rhombohedral Co$_{6}$SiW$_{6}$ in R$\bar{3}$m, double counting: fixed, bands: r2scan, kelvin: 600 / r²SCAN+DMFT at 600 K with a fixed double counting / magnetic-ion contribution to the states at the poorer edge of the DMFT gap (0 if there is no gap or a wide band sets it) 0.00 %
PdTe2 in P-3m1 / DFT-r2SCAN / electronic density of states at the Fermi level N(E$_{F}$) 0.473 per eV per atom
monoclinic Bi$_{2}$Ni$_{2}$O$_{5}$ in P2 / r²SCAN+U+rVV10 / formation energy -1.25 eV per atom
tetragonal Cu$_{4}$NiP$_{2}$ in P4/mmm / r²SCAN+rVV10 / average volume per atom 12.2 Å3/atom
tetragonal C$_{4}$CoV$_{4}$ in I4/mmm / DFT-r2SCAN / formation energy -0.47 eV per atom
orthorhombic AuLaO$_{4}$Ru in Pmc2$_{1}$ / r²SCAN+U / formation energy -1.84 eV per atom
hexagonal N$_{2}$TiZr$_{5}$ in P$\bar{6}$m2 / DFT-r2SCAN / theoretical density 6.31 g/cm3 / decomposition energy ΔE$_{d}$ (compound minus competing phases) 117 meV/atom / cohesive energy E$_{c}$ 6.28 eV per atom / electronic density of states at the Fermi level N(E$_{F}$) 0.68 per eV per atom
cubic F$_{6}$Mn$_{2}$Sc$_{2}$Si in Fd$\bar{3}$m / r²SCAN+U / formation energy -2.77 eV per atom
orthorhombic Gd$_{2}$O$_{4}$Sn in Pnma / r²SCAN+rVV10 / formation energy -3.06 eV per atom
orthorhombic In$_{2}$O$_{5}$Si in Pnnm / DFT-r2SCAN / magnetic moment 0.00 μB per atom
AgCdTeI in P3m1 / QSGW / minimum direct band gap (QSGW) 2.62 eV
trigonal As$_{4}$Sb$_{2}$Sn$_{2}$Sr in P$\bar{3}$m1 / DFT-PBEsol / average volume per atom 26.1 Å3/atom
monoclinic Co$_{2}$Li$_{3}$N$_{6}$YZr$_{2}$ in Cm / DFT-r2SCAN / largest atomic magnetic moment 2.11 μB / saturation magnetisation μ_0M_s 0.00 T / magnetic energy difference ΔE = E$_{other}$ − E$_{FM}$ (lowest-energy other order) -65 meV per magnetic atom
monoclinic InN$_{3}$W in C2/c / DFT-r2SCAN / average volume per atom 13.6 Å3/atom
triclinic BiO$_{5}$Sr$_{3}$ in P1 / DFT-r2SCAN / average volume per atom 17.1 Å3/atom
trigonal BBe$_{5}$NO$_{5}$ in P3m1 / DFT-r2SCAN / magnetic moment 0.00 μB per atom